Relaxed structures from a DFT study of a free-standing (100) film of 8 cation layers cut from tetragonal (P42/nmc) HfO2; indexed on a 3.6 × 3.6 × 5.2 Å cell, with 3 NH3 taken up on each face per 37 Å² cell

They can include metastable forms, forms that only their symmetry keeps from distorting, and reference structures, such as a clean host or a free molecule. Many lattices were held, and may come from another functional. Learned potentials proposed many of the starting structures, and made any amorphous part.

A film (18 H, 16 Hf, 6 N and 32 O atoms), relaxed in r2SCAN+rVV10:
72
Lattice="5.1571 0 0 0 7.1306 0 0 0 33.5" pbc="T T F"
H 5.149 1.709 6.992
H 1.725 0.327 7.803
N 4.657 2.098 7.79
H 3.135 6.633 7.899
H 3.854 1.486 7.96
H 1.396 3.451 7.952
H 3.057 3.488 7.97
H 2.159 4.876 8.307
N 2.208 3.852 8.415
N 2.349 6.977 8.44
H 0.075 1.953 8.626
H 4.537 5.229 9.628
O 3.861 5.251 10.315
O 1.066 1.799 10.354
O 3.547 1.812 10.518
Hf 2.252 0.085 10.564
Hf 2.254 3.498 10.694
O 1.3 5.338 10.693
Hf 4.853 1.771 12.037
O 3.51 6.982 12.208
O 0.901 0.118 12.285
O 0.906 3.439 12.329
O 3.512 3.687 12.294
Hf 5.038 5.361 12.266
O 1.44 5.361 13.934
O 4.096 1.743 13.971
Hf 2.496 3.569 14.134
O 4.026 5.362 14.123
Hf 2.542 7.123 14.106
O 1.572 1.766 14.263
Hf 5.145 1.763 15.768
O 1.012 3.616 15.802
Hf 5.123 5.364 15.84
O 3.605 0.049 15.855
O 3.617 3.498 15.853
O 1.042 7.08 15.88
O 4.128 1.735 17.646
O 1.556 1.834 17.602
O 4.116 5.372 17.614
Hf 2.627 3.566 17.653
O 1.546 5.291 17.677
Hf 2.582 7.121 17.708
O 0.995 0.01 19.214
Hf 0.092 1.805 19.323
O 3.709 3.606 19.384
Hf 0.041 5.35 19.392
O 1.143 3.569 19.544
O 3.626 7.02 19.502
O 4.256 1.834 21.139
O 1.706 1.686 21.161
Hf 2.689 3.578 21.231
O 1.693 5.49 21.177
O 4.233 5.184 21.329
Hf 2.928 0.019 21.451
Hf 0.32 1.754 22.782
O 1.224 3.607 22.818
Hf 0.404 5.53 22.897
O 4.226 0.026 22.999
O 1.566 0.082 23.116
O 3.748 3.146 23.111
H 3.245 3.339 23.906
H 2.556 0.113 24.878
N 0.297 5.137 25.005
N 0.191 1.949 25.095
H 5.136 2.929 25.304
H 1.095 4.607 25.347
H 4.574 1.359 25.45
H 1.036 1.7 25.6
H 0.268 5.958 25.603
H 3.534 6.307 25.739
N 3.055 0.075 25.773
H 2.361 7.111 26.508
